rhombohedral CuBi2PtO6 in R3, No. 146 by r2SCAN-L => total magnetic moment per atom 0.1 μB/atom
rhombohedral Nb2CSe2 in R-3m, No. 166 by rev-vdW-DF2 => mean atomic volume 17 A^3/atom
tetragonal Fe3B in I-42m, No. 121 by r2SCAN meta-GGA (remark: doubtful) => formation energy -0.1 eV per atom
tetragonal K2CdGeO4 in I-4, No. 82 by MACE-MPA-0 (machine-learned potential) => formation energy -1.7 eV per atom
RaSr2PdO5 in Immm, -0.8% uniaxial strain along [010] by GGA-PBEsol => electronic density of states near the Fermi level (within about 0.2 eV) 0.437 states/eV per atom, E_strain 0.578 meV atom⁻¹, uniaxial stress (+ tensile, − compressive) -1.330 GPa
tetragonal Fe3Co4Si in P4/mmm, No. 123 by r2SCAN meta-GGA => total magnetic moment per atom 1.9 μB/atom
rhombohedral Mg2Zn5Se2Te5 in R3m, No. 160 by r2SCAN meta-GGA => unit cell dimension a 4.295 Å, cell length c 73.76 Å, density 4.953 g/cm³, nearest-neighbor distance averaged over all atoms 2.600 Å
B4P3As in P3m1 by PET-OMat-S (machine-learned potential) => formation energy -0.3 eV per atom
tetragonal Ru8Si in I4/mmm, No. 139, uniaxial strain ∥ [110]: -1.2% by GGA-PBEsol => electronic density of states near the Fermi level (within about 0.2 eV) 0.912 states/eV per atom, E_strain 1.903 meV atom⁻¹, uniaxial stress (+ tensile, − compressive) -3.888 GPa
orthorhombic ZnSiSbP in I2_12_12_1, No. 24 by GGA-PBEsol => formation energy -0.1 eV per atom
rhombohedral V5C4N in R-3m, No. 166, same cell size and shape as Nb5C4N by GGA-PBEsol => electronic density of states near the Fermi level (within about 0.2 eV) 0.733 states/eV per atom, spin polarisation of the electronic states near the Fermi level 12.52 %, maximum site-projected spin moment 0.413 μB
tetragonal Mo4Ag in I4/m, No. 87 by GGA-PBEsol => lowest zone-center optical phonon frequency (negative if imaginary) 135.2 cm^-1
cubic Y2AuMg in Fm-3m, No. 225, (111) plane strained biaxially by +2% by PET-OMat-S (machine-learned potential) => mean atomic volume 26 A^3/atom
Al2Zr2TeSe in P4mm by GGA-PBEsol => computed band-gap energy 0.0 eV
rhombohedral ordered Hg0.125Cd0.375Zn0.5Te in R3m, No. 160, shear strain of +1.2% between the [0001] and [1-100] directions by HSE06 hybrid DFT => computed band-gap energy 1.4 eV
tetragonal BaCuTe2 in P4/nmm, No. 129, (001) plane strained biaxially by +1% by MS2 => electronic density of states near the Fermi level (within about 0.2 eV) 0.257 states/eV per atom
monoclinic NiCu6 in C2/m, No. 12, uniaxial strain ∥ [010]: +0.75% by HSE12 => computed band-gap energy 0.0 eV
hexagonal LiS in P6_3/mmc, No. 194, +4.5% (0001) biaxial strain, out-of-plane dimension fixed by HSE06 hybrid DFT => conduction-band effective mass 0.71 m₀
sulvanite-type Cu3NbTe4 in P-43m, No. 215 by r2SCAN meta-GGA => 589 nm reflectivity 46.32 %, index of refraction at 589 nm 3.307, imaginary part of the refractive index at 589 nm 2.468, index of refraction at 193 nm 1.465, imaginary part of the refractive index at 193 nm 1.609
triclinic C11H13ClN2O in P-1, No. 2, uniaxial strain ∥ [100]: +0.5% by B3PW91 => computed Eg^dir 4.569 eV
rhombohedral In4Al3P4As3 in R3m, No. 160 by r2SCAN meta-GGA => mean atomic volume 24 A^3/atom
Hf3RhCo2Al3 in P-62m by r2SCAN meta-GGA => unit cell dimension a 6.984 Å, cell length c 3.355 Å, density 9.809 g/cm³, nearest-neighbor distance averaged over all atoms 2.586 Å
VZn7 in Fm-3m by PBEsol+DMFT => maximum PM-phase persistent d-shell moment 1.272 μB, maximum short-time (τ = 0) d-shell moment 2.374 μB, quasi-particle mass in units of the bare band mass 2.061
monoclinic Mg2Al in P2_1/m, No. 11 by r2SCAN meta-GGA => mean atomic volume 20 A^3/atom